DFT results

Q: What does r²SCAN+rVV10 with independent particles and HSE06's gap give for monoclinic RbAuI3 [C2/m] (remark: on HSE06's gap)?
A: The maximum theoretical power conversion efficiency (PCE) of a solar absorber layer 30 nm thick is 17.9 % and the absorption coefficient at 589 nm is 35.65 per μm.